Simulation summary

Calculations on Ba2SrZn (P4mm) with HSE yield a lowest zone-center optical phonon frequency (negative if imaginary) of 30.99 cm^-1.